Calculated properties

Task: estimate the r2SCAN result for Cd2Zn3S4Se [Imm2].
Answer: CBM effective mass 0.16 m₀

Q: What does HISS give for B4PAsSb2 [R3m]?
A: The CBM effective mass is 0.29 m₀.

Q: What does r2SCAN give for ZnMoN2 [P63/mmc]?
A: The CBM effective mass is 0.53 m₀.

Q: What does PBEsol give for Ag4Al3GaTe8 (silver aluminum gallium telluride) [P1]?
A: The CBM effective mass is 0.11 m₀.

Task: estimate the HSE06 result for MnBaP2S8 [P-3].
Answer: CBM effective mass 1.35 m₀

Q: What does WC give for Ba2SH2 [P-3m1]?
A: The CBM effective mass is 0.69 m₀.

Q: What does r2SCAN+D3(BJ) give for GaIn5Se3S3 [Cm]?
A: The CBM effective mass is 0.16 m₀.

Q: What does LDA give for Mo2WS3Te3 [Cm] (remark: doubtful)?
A: The CBM effective mass is 0.54 m₀.

Q: What does r2SCAN give for Ba4SiGeTe8 [Pm] (remark: doubtful: two programs disagree under PBEsol)?
A: The CBM effective mass is 0.67 m₀.

Task: estimate the rev-vdW-DF2 result for Te2BiAsCl2 [Cm].
Answer: CBM effective mass 0.23 m₀

Task: estimate the LDA result for Rb2CaZn2Se4 (rubidium calcium zinc selenide) [C2/m].
Answer: CBM effective mass 0.19 m₀

Task: estimate the BLYP result for CdZn3Ba4O4S4 [Cm].
Answer: CBM effective mass 0.27 m₀

Task: estimate the PBEsol result for PbCdSn2SeS3 [Cm] (remark: doubtful: the gap is so narrow that the bands may be inverted).
Answer: CBM effective mass 0.21 m₀

Task: estimate the PBEsol result for Ba3SrNb2O9 [P-3m1] (remark: doubtful: the result may have an error that comes from the set-up or the analysis).
Answer: CBM effective mass 0.76 m₀

Q: What does AM05 give for CsICl6 [R-3m] (remark: doubtful)?
A: The CBM effective mass is 0.76 m₀.

Q: What does LDA give for GaSi2GeC3N [Pm]?
A: The CBM effective mass is 0.46 m₀.

Q: What does LDA give for Y4TeSSe4 [Cm]?
A: The CBM effective mass is 0.32 m₀.

Q: What does LDA give for ScOCl [Pmmn]?
A: The CBM effective mass is 1.68 m₀.

Q: What does LDA give for Ba3SeTe2 [P-3m1]?
A: The CBM effective mass is 0.36 m₀.

Q: What does r2SCAN+D3(BJ) give for As3PSe6 [Cm]?
A: The CBM effective mass is 0.17 m₀.

Task: estimate the HSE06 result for InNi2TiZrSb [Fdd2] (remark: doubtful).
Answer: CBM effective mass 0.42 m₀

Q: What does TASK give for CsRbPdH4 (cesium rubidium palladium hydride) [I-4m2]?
A: The CBM effective mass is 1.23 m₀.

Q: What does PBEsol give for BeZnTe2 (beryllium zinc telluride) [Pmc2_1]?
A: The CBM effective mass is 0.31 m₀.

Task: estimate the r2SCAN result for NbCs2SeCl5 [I4mm].
Answer: CBM effective mass 2.39 m₀

Task: estimate the WC result for Pb2Cd6Se4Te3S [Fmm2].
Answer: CBM effective mass 0.22 m₀

Task: estimate the r2SCAN+SOC result for CdSnS2 (cadmium tin sulfide) [P6_3mc].
Answer: CBM effective mass 0.36 m₀

Task: estimate the HLE16 result for HgCd4SeTe4 [Cm].
Answer: CBM effective mass 0.12 m₀

Task: estimate the LDA result for Bi2TeSeS [C2/m].
Answer: CBM effective mass 0.10 m₀

Task: estimate the rVV10 result for ordered Hf0.75Zr0.25Cl2 [Cm] (remark: doubtful).
Answer: CBM effective mass 0.60 m₀

Task: estimate the LAK result for NbMg4SbAs6 [Cm].
Answer: CBM effective mass 0.53 m₀

Task: estimate the r2SCAN+D4 result for BaSr2O3 [Immm] (remark: doubtful).
Answer: CBM effective mass 0.51 m₀

Q: What does r2SCAN+D3(BJ) give for In4Sb4SeS3 [Cm]?
A: The CBM effective mass is 0.39 m₀.